Simulation summary

zinc-blende ZnS (F-43m), N on S's site, with the pure elements as reservoirs by HSE06 (remark: not converged with the cell's size; a lower state may be missing; not checked against measurements) -> defect formation energy ΔHD,q (q = 0, EF = EV) 4.12 eV
Si2CN4 (Aea2), Cr on C's site, with chemical potentials relative to the elements of -1.75 eV for Cr and 0 eV for C by r²SCAN with HSE06 band edges (remark: the host itself is unstable; the chemical potentials are unsure; not converged with the cell's size; not checked against measurements) -> defect formation energy ΔHD,q (q = +2, EF = EV) 1.50 eV, defect formation energy ΔHD,q (q = +1, EF = EV) 2.08 eV, defect formation energy ΔHD,q (q = 0, EF = EV) 4.09 eV, defect formation energy ΔHD,q (q = -1, EF = EV) 7.76 eV, defect formation energy ΔHD,q (q = -2, EF = EV) 11.96 eV, energy of defect formation with the Fermi level at the gap centre 4.09 eV
wurtzite BeO (P6_3mc), Er substitutional on Be, with chemical potentials relative to the elements of 0 eV for Er and 0 eV for Be by r²SCAN with HSE06 band edges (remark: the guest's 4f shell is frozen; not checked against measurements) -> defect formation energy ΔHD,q (q = +1, EF = EV) -1.15 eV, defect formation energy ΔHD,q (q = 0, EF = EV) 6.88 eV, defect formation energy ΔHD,q (q = -1, EF = EV) 15.15 eV, defect formation energy ΔHD,q (q = -2, EF = EV) 23.91 eV, energy of defect formation with the Fermi level at the gap centre 3.64 eV
HfZrO4 (Cmmm), Se substitutional on O, on the 4j site with 2 Hf + 1 Zr neighbours at a mean 2.10 Å, in the growth that favours it most, with chemical potentials relative to the elements of -0.21 eV for Se and -3.46 eV for O by r²SCAN with HSE06 band edges (remark: the host itself is unstable; the chemical potentials are unsure; an unsure finite-size correction; not checked against measurements) -> defect formation energy ΔHD,q (q = +5, EF = EV) -6.48 eV
α-Bi2Se3, Mn substitutional on Bi, in the growth that favours it most, with chemical potentials relative to the elements of -1.79 eV for Mn and -0.8 eV for Bi by r²SCAN+rVV10 with HSE06 band edges (remark: not checked against measurements) -> defect formation energy ΔHD,q (q = +1, EF = EV) 0.72 eV, defect formation energy ΔHD,q (q = 0, EF = EV) 0.74 eV, defect formation energy ΔHD,q (q = -1, EF = EV) 0.84 eV, energy of defect formation with the Fermi level at the gap centre 0.44 eV
YAl3N4 (Cm), Pt substitutional on Al, an ordered alloy, on the 2a site with 4 N neighbours at a mean 1.95 Å, in the growth that favours it most, with chemical potentials relative to the elements of -0.45 eV for Pt and -2.23 eV for Al by r²SCAN with HSE06 band edges (remark: the host itself is unstable; the chemical potentials are unsure; an unsure finite-size correction; not checked against measurements) -> defect formation energy ΔHD,q (q = +3, EF = EV) 1.44 eV
InAlP2 (P-4m2), Ag substitutional on Al, in the growth that favours it most, with chemical potentials relative to the elements of 0 eV for Ag and -1.42 eV for Al by r²SCAN with HSE06 band edges (remark: the defect may not keep this charge in a larger cell; not checked against measurements) -> defect formation energy ΔHD,q (q = +3, EF = EV) 2.51 eV
Ge4SeS3 (P-1), Ru in an interstitial position, an ordered alloy, in the growth that favours it most, with chemical potentials relative to the elements of -1.02 eV for Ru by r²SCAN+rVV10 with HSE06 band edges (remark: a lower state may be missing; not checked against measurements) -> defect formation energy ΔHD,q (q = +3, EF = EV) 1.38 eV, defect formation energy ΔHD,q (q = +2, EF = EV) 0.94 eV, defect formation energy ΔHD,q (q = +1, EF = EV) 1.53 eV, defect formation energy ΔHD,q (q = 0, EF = EV) 2.29 eV, defect formation energy ΔHD,q (q = -1, EF = EV) 3.11 eV, defect formation energy ΔHD,q (q = -2, EF = EV) 4.05 eV
Pb2ZrTiO6 (R3m), Ag substitutional on Zr, in the growth that favours it most, with chemical potentials relative to the elements of 0 eV for Ag and -9.04 eV for Zr by r²SCAN with HSE06 band edges (remark: not checked against measurements) -> defect formation energy ΔHD,q (q = -2, EF = EV) 4.95 eV, defect formation energy ΔHD,q (q = -3, EF = EV) 6.18 eV, energy of defect formation with the Fermi level at the gap centre 0.36 eV
Bi3SbTe6 (R-3m), O in an interstitial position, an ordered alloy, in the growth that favours it most, with chemical potentials relative to the elements of -2.2 eV for O by r²SCAN+rVV10 with HSE06 band edges (remark: a lower state may be missing; not checked against measurements) -> defect formation energy ΔHD,q (q = +2, EF = EV) 2.05 eV, defect formation energy ΔHD,q (q = 0, EF = EV) 1.45 eV, defect formation energy ΔHD,q (q = -1, EF = EV) 2.27 eV, defect formation energy ΔHD,q (q = -2, EF = EV) 2.34 eV, energy of defect formation with the Fermi level at the gap centre 1.45 eV
zinc-blende GaP (F-43m), Sr on Ga's site, in the growth that favours it most, with chemical potentials relative to the elements of -2.21 eV for Sr and -0.73 eV for Ga by r²SCAN with HSE06 band edges (remark: not converged with the cell's size; not checked against measurements) -> defect formation energy ΔHD,q (q = +1, EF = EV) 3.10 eV, defect formation energy ΔHD,q (q = 0, EF = EV) 3.36 eV, defect formation energy ΔHD,q (q = -1, EF = EV) 4.16 eV, energy of defect formation with the Fermi level at the gap centre 3.03 eV
MgZnO2 (Pmc2_1), N in an interstitial position, an ordered alloy, in the growth that favours it most, with chemical potentials relative to the elements of -1.03 eV for N by r²SCAN with HSE06 band edges (remark: a lower state may be missing; an unsure finite-size correction; not checked against measurements) -> defect formation energy ΔHD,q (q = +3, EF = EV) 1.71 eV